- Sc2TeSe in P-6m2, (11-20) surface, 7.7 Å film: r2SCAN+SOC (remark: doubtful: it includes the strain energy of another functional's geometry) surface energy 0.79 J m⁻²
- Ir₄CuAl₅(110) surface in P4/mmm, 8.4 Å thick film: HSE06 (remark: doubtful: it includes the strain energy of another functional's geometry) surface energy 1.99 J m⁻²
- Ti₆Ga₂O(111) surface in Fm-3m, 13.9 Å thick film: MACE-MPA-0 (machine-learned potential) surface energy 2.05 J m⁻²
- Nb₅WMn₄(101) surface in P4/mmm, 6.0 Å thick film: HSE06 (remark: doubtful: it includes the strain energy of another functional's geometry) surface energy 3.50 J m⁻²
- ordered Mg₀.₅Hg₀.₅S(100) surface in Pna2₁, 14.2 Å thick film: rSCAN (remark: doubtful: it includes the strain energy of another functional's geometry) surface energy 0.40 J m⁻²
- Sc₅PdGa₄(110) surface in P4/mmm, 4.7 Å thick film: PBEsol surface energy 1.38 J m⁻²
- Sc₃RuGa₂Al₃(10-10) surface in P-62m, 5.7 Å thick film: PBEsol surface energy 1.72 J m⁻²
- AgCuAu2Sn2 in Cmme, (010) surface, 19.9 Å film: HSE06 (remark: doubtful: it includes the strain energy of another functional's geometry) surface energy 0.74 J m⁻²
- YbFe₄Ge₂(100) surface in P4₂/mnm, 7.1 Å thick film: HSE03 (remark: doubtful: it includes the strain energy of another functional's geometry) surface energy 1.38 J m⁻²
- D023 zirconium trialuminide(100) surface, 8.0 Å thick film: EAM (force field) surface energy 1.02 J m⁻²
- Sr₂Sn(001) surface in Pnma, 5.0 Å thick film: MACE-MPA-0 (machine-learned potential) surface energy 0.39 J m⁻²
- Ir₂In₅(001) surface in C2/c, 11.4 Å thick film: PBEsol surface energy 1.29 J m⁻²
- CrBO4 in I-4, (100) surface, 4.6 Å film: r2SCAN+rVV10 (remark: doubtful: it includes the strain energy of another functional's geometry) surface energy 0.66 J m⁻²
- ordered W₀.₅Mo₀.₅Ge(11-20) surface in P-6m2, 11.1 Å thick film: PET-OMAD-S (machine-learned potential) surface energy 2.42 J m⁻²
- IrPt₃(100) surface in P4/nmm, 8.2 Å thick film: HSE06 (remark: doubtful: it includes the strain energy of another functional's geometry) surface energy 2.37 J m⁻²
- Ag₂Al(001) surface in C2/c, 9.2 Å thick film: EAM (force field) surface energy 0.96 J m⁻²
- lithium oxide (Li₂O) in P4₂/mnm, (001) slab, 9.2 Å thick film: SevenNet-0 (machine-learned potential) surface energy 1.04 J m⁻²
- indium oxide (In₂O₃) in C2/m, (001) slab, 6.6 Å thick film: PBEsol surface energy 0.82 J m⁻²
- TlCuBiCl₆(100) surface in C2, 10.4 Å thick film: PET-OMat-S (machine-learned potential) surface energy 0.14 J m⁻²
- L10 VPt(101) surface, 6.6 Å thick film: HSE06 (remark: doubtful: it includes the strain energy of another functional's geometry) surface energy 2.57 J m⁻²
- HgTl₂SnI₄(010) surface in C2/m, 11.6 Å thick film: HSE12s (remark: doubtful: it includes the strain energy of another functional's geometry) surface energy 0.13 J m⁻²
- GdGa₂(10-11) surface in P6/mmm, 10.8 Å thick film: PET-OMat-S (machine-learned potential) surface energy 0.79 J m⁻²
- Ru in Fm-3m, (110) surface, 12.0 Å film: PBEsol surface energy 3.20 J m⁻²
- ordered Cd₀.₆Hg₀.₄Se₀.₄Te₀.₆(010) surface in Cm, 9.0 Å thick film: r2SCAN surface energy 0.22 J m⁻²
- TaNb4CN4 in I4mm, (110) surface, 6.6 Å film: SevenNet-l3i5 (machine-learned potential) surface energy 1.03 J m⁻²
- CrSnO₄(100) surface in I-4m2, 5.7 Å thick film: BEEF-vdW (remark: doubtful: it includes the strain energy of another functional's geometry) surface energy 0.74 J m⁻²
- Y₃PtIn₃Sn₂(10-10) surface in P-62m, 19.5 Å thick film: r2SCAN+D3(BJ)-ATM surface energy 0.81 J m⁻²
- Ta₂NbP(010) surface in Cmcm, 14.4 Å thick film: PET-OMAD-S (machine-learned potential) surface energy 2.49 J m⁻²
- La4RhPd in P4/mcc, (101) surface, 7.1 Å film: HSEsol (remark: doubtful: it includes the strain energy of another functional's geometry) surface energy 0.84 J m⁻²
- Ba₂CaIn₂Sb₄(010) surface in C2/m, 7.7 Å thick film: PBEsol surface energy 0.60 J m⁻²
- tetragonal CePdAl₃(100) surface, 8.5 Å thick film: PET-OMat-S (machine-learned potential) surface energy 1.21 J m⁻²
- ordered Cs₀.₂K₀.₈H(110) surface in C2/m, 11.5 Å thick film: HSE06 surface energy 0.28 J m⁻²